We ran Boltzmann equation in r2SCAN+U on Zn2GeO4 (Imma) and found that its relative contribution of phonon coherences to the lattice thermal conductivity at 300 K (BTE, r2SCAN+U) is 3.81 %, its κ<sub>lat</sub> anisotropy ratio (max/min) at 300 K from BTE calculations using r2SCAN with a Hubbard U correction is 1.21, its lowest directional κ<sub>L</sub> at 300 K (r2SCAN+U, phonon BTE) is 11.30 W m⁻¹ K⁻¹, its mean relative phonon linewidth at 300 K (BTE, r2SCAN+U) is 2.04 %, its r2SCAN+U BTE lattice thermal conductivity κ<sub>lat</sub> at 300 K, averaged over x, y and z is 12.12 W m⁻¹ K⁻¹ and its κ<sub>l</sub>,avg at T = 300 K and grain size d = 50 nm from r²SCAN+U is 5.4 W m⁻¹ K⁻¹.
We ran Boltzmann equation in r2SCAN+U on Zn<sub>3</sub>MnFe<sub>8</sub>O<sub>16</sub> (P-4m2, tetragonal) and found that its relative contribution of phonon coherences to the lattice thermal conductivity at 300 K (BTE, r2SCAN+U) is 3.28 % and its mean relative phonon linewidth at 300 K (r2SCAN+U) is 1.9 %.
When ZnNiSi<sub>2</sub>O<sub>6</sub> (C2/c, monoclinic) is calculated with Boltzmann equation in r2SCAN+U, the relative contribution of phonon coherences to the lattice thermal conductivity at 300 K (BTE, r2SCAN+U) is 6.71 % and the mean relative phonon linewidth at 300 K (BTE, r2SCAN+U) is 1.77 %.
We ran Boltzmann equation in r2SCAN+U on La<sub>2</sub>FeAlO<sub>6</sub> (R-3, rhombohedral) and found that its relative contribution of phonon coherences to the lattice thermal conductivity at 300 K (BTE, r2SCAN+U) is 12.98 % and its mean relative phonon linewidth at 300 K (r2SCAN+U) is 3.0 %.
We ran Boltzmann equation in r2SCAN+U on CrVO<sub>4</sub> (C2/m, monoclinic) and found that its relative contribution of phonon coherences to the lattice thermal conductivity at 300 K (BTE, r2SCAN+U) is 5.62 % and its mean relative phonon linewidth at 300 K (BTE, r2SCAN+U) is 2.11 %.
When ilmenite-type NaMnCl<sub>3</sub> is calculated with Boltzmann equation in r2SCAN+U, the relative contribution of phonon coherences to the lattice thermal conductivity at 300 K (BTE, r2SCAN+U) is 22.00 % and the mean relative phonon linewidth at 300 K (r2SCAN+U) is 5.4 %.
We ran Boltzmann equation in r2SCAN+U on NaV<sub>3</sub>O<sub>5</sub>(PO<sub>4</sub>)<sub>2</sub> (Pna2<sub>1</sub>, orthorhombic) and found that its relative contribution of phonon coherences to the lattice thermal conductivity at 300 K (BTE, r2SCAN+U) is 51.00 % and its mean relative phonon linewidth at 300 K (BTE, r2SCAN+U) is 3.21 %.
When CaNiCrO(PO4)2 (Pnma) is calculated with Boltzmann equation in r2SCAN+U, the relative contribution of phonon coherences to the lattice thermal conductivity at 300 K (BTE, r2SCAN+U) is 26.76 % and the mean relative phonon linewidth at 300 K (r2SCAN+U) is 3.1 %.
When NiSO<sub>4</sub> (Cmcm, orthorhombic) is calculated with Boltzmann equation in r2SCAN+U+rVV10, the relative contribution of phonon coherences to the lattice thermal conductivity at 300 K (BTE, r2SCAN+U) is 1.83 % and the mean relative phonon linewidth at 300 K (BTE, r2SCAN+U) is 1.13 %.
We ran Boltzmann equation in r2SCAN+U on BaFe<sub>2</sub>O<sub>4</sub> (Cmc2<sub>1</sub>, orthorhombic) and found that its relative contribution of phonon coherences to the lattice thermal conductivity at 300 K (BTE, r2SCAN+U) is 14.96 % and its mean relative phonon linewidth at 300 K (BTE, r2SCAN+U) is 2.60 %.
We ran Boltzmann equation in r2SCAN+U+rVV10 on ScCrCl6 (P-31c) and found that its relative contribution of phonon coherences to the lattice thermal conductivity at 300 K (BTE, r2SCAN+U) is 5.00 % and its average phonon linewidth-to-frequency ratio at 300 K from r2SCAN+U+vdW is 1.5 %.
When tetragonal spinel CoMn<sub>2</sub>O<sub>4</sub> is calculated with Boltzmann equation in r2SCAN+U, the relative contribution of phonon coherences to the lattice thermal conductivity at 300 K (BTE, r2SCAN+U) is 2.48 % and the mean relative phonon linewidth at 300 K (BTE, r2SCAN+U) is 1.28 %.